We ran DD-PBE0 on HSE06 geometries on a substitutional Cd atom in diamond (carbon) (charge 0, spin 1, about C3v symmetry, nucleus: C with 4 C at 1.52 to 1.54 Å, 3.68 Å from the atom with the most spin, mean of 6 alike) and found that its isotropic ¹³C hyperfine coupling a is 3.28 MHz, its axial ¹³C hyperfine coupling b (A∥ = a + 2b) is 0.76 MHz and its net spin on the atom (in its Voronoi cell) is 0.009 electrons.

When an As-for-Si substitution complexed with Si on the C site in 4H-silicon carbide (4H polytype, charge 0, spin 1/2, on the hexagonal site of C and the quasi-cubic site of Si, about Cs symmetry, nucleus: C with 3 Si at 1.87 to 1.88 Å and 1 As at 1.97 Å, 1.97 Å from the atom with the most spin, mean of 2 alike) is calculated with r2SCAN on HSE06 geometries (remark: this charge is never the stable one; in a test radical the isotropic part was over 25% off the all-electron value), the isotropic ¹³C hyperfine coupling a is 81.9 MHz and the axial ¹³C hyperfine coupling b (A∥ = a + 2b) is 9.90 MHz.